First-principles data

* Sr3AsClBr2 (P4/mmm), neutral Cl-on-Br antisite, 28-atom cell, from the pure elements: PBEsol formation enthalpy -0.33 eV
* Cr3CAs (Cmcm): r²SCAN (remark: not the ground state) mean atomic volume 11.7 A^3/atom
* Sn6Ge3Si (Cm), neutral tin monovacancy (site 2 of 6), 30-atom host supercell, chemical potentials taken from the elemental phases: SevenNet-0 (machine-learned potential) formation enthalpy 0.47 eV
* Cu2La2Mg (P4/mbm), neutral copper antisite on the magnesium site, 30-atom host supercell, chemical potentials taken from the elemental phases: BEEF-vdW (remark: doubtful: it includes the strain energy of another functional's geometry) formation enthalpy 0.27 eV
* SiSn (Pnnm), (010) surface, 12.7 Å layer with hydrogen surface passivation: HSEsol electron affinity 3.35 eV
* Al2Ga3N2P3 (I-4m2), (100) surface, 7.2 Å thick: vdW-DF3-opt2 electron affinity 4.54 eV
* CoHf6Se2 (P31m), tellurium-on-selenium substitution, 1 out of 6: rev-vdW-DF2 electronic density of states near the Fermi level (within about 0.4 eV) 0.619 states/eV per atom
* Cu2PtSc4Mg (R-3m), neutral scandium monovacancy (8-fold site), 32-atom host supercell, chemical potentials taken from the elemental phases: optB88-vdW (remark: doubtful: it includes the strain energy of another functional's geometry) formation enthalpy 1.46 eV